Compound & Symmetry & System & Method & Remark & Formation energy [eV/atom] & experiment \\
\hline
yttrium oxide (Y$_{5}$O$_{7}$) & C2/m & - & MACE-MPA-0 (machine-learned potential) & - & -3.5 & - \\
TiNbMo2S8 & P-6m2 & - & rev-vdW-DF2 & - & -1.1 & - \\
AsS$_{2}$ & Pa$\bar{3}$ & - & RPA@r2SCAN & doubtful: it includes the strain energy of another functional's geometry & 0.2 & - \\
HfPt2Se5Te & Cm & - & HSE06 & doubtful: it includes the strain energy of another functional's geometry & -0.7 & - \\
Hf$_{2}$MoSe$_{3}$Te$_{3}$ & P3m1 & - & HSE06 & doubtful: it includes the strain energy of another functional's geometry & -0.9 & - \\
cobalt titanium telluride (CoTi$_{2}$Te$_{4}$) & C2/m & - & optB88-vdW & doubtful: it includes the strain energy of another functional's geometry & -0.5 & - \\
V3WSi2C6 & P3m1 & - & MACE-MPA-0 (machine-learned potential) & - & 0.1 & - \\
Ni$_{2}$Au$_{2}$In$_{5}$Bi intermetallic & P3m1 & - & r2SCAN+rVV10 & - & -0.1 & - \\
Ca$_{6}$SO$_{2}$I$_{6}$ & P$\bar{3}$1m & - & vdW-DF-cx & - & -2.4 & - \\
Sb$_{4}$As$_{2}$SeS$_{2}$ & P1 & ordered, space group P1 & PET-OMAD-S (machine-learned potential) & - & -0.1 & - \\
TiTa2Ge2 & P4/mbm & - & rMS-RPBEl & doubtful: it includes the strain energy of another functional's geometry & -0.5 & - \\
chromium molybdenum vanadium nitride (Cr$_{2}$MoVN$_{4}$) & P$\bar{6}$m2 & P$\bar{6}$m2 ordering, 9% unlike pairs & GGA-PBEsol & - & -0.8 & - \\
ZrTa2C3 & Immm & - & GGA-PBEsol & - & -0.8 & - \\
Mn$_{5}$Co intermetallic & Cmmm & - & GGA-PBEsol & doubtful: the run may have ended in a false, metastable or unconverged electronic or spin state & 0.0 & - \\
Mg2HgZnSeTe3 & P1 & - & mBEEF & doubtful: it includes the strain energy of another functional's geometry & -0.8 & - \\
kotulskite (PdTe) & P63/mmc & - & LDA & doubtful: it includes the strain energy of another functional's geometry & -0.3 & formation enthalpy = -9 kcal/mol (298 K) \\
Mg$_{2}$GeTe$_{4}$ & I$\bar{4}$2m & - & SevenNet-l3i5+D3(BJ) (machine-learned potential) & doubtful: it relaxed to a cell whose proportions differ from the given one's by over 8% & -0.4 & - \\
Hf2TiMoN2 & Amm2 & - & GGA-PBEsol & - & -1.2 & - \\
VAg2BeSe4 & No. 82 & - & r²SCAN & - & -0.5 & - \\
Mg2NiS4 & Imma & - & LDA & - & -0.9 & - \\
thulium manganese boride (Tm$_{3}$Mn$_{3}$B) & I4$_{1}$/amd & - & GGA-PBE & - & 0.1 & - \\
V2Ru & P-3m1 & - & GGA-PBEsol & - & -0.3 & - \\
zirconium antimonide (Zr$_{5}$Sb) & Cmmm & - & GGA-PBEsol & - & -0.3 & - \\
BaAuSn intermetallic & Pnma & - & SG4 & - & -0.7 & - \\